At the PBEsol level, cubic Ag2AuSn (#225) (lattice parameters set to Ag2NiSn values) shows an avg. NN distance rNN of 2.770 Å and a mean distance between the gold site and the 8 closest atoms of 2.770 Å.